{"formula": "Zn-substituted wurtzite Al0.75Sc0.25N, 6.25% on cation sites, with 2.08% of N sites vacant to compensate", "case": "zero stress, single Al33Sc12Zn3N47 SQS, monodomain state", "xc": "LDA", "remark": "not checked against measurements", "elastic constant C11 [GPa]": 300, "elastic constant C12 [GPa]": 145, "elastic constant C13 [GPa]": 126, "elastic constant C33 [GPa]": 223, "elastic constant C44 [GPa]": 89}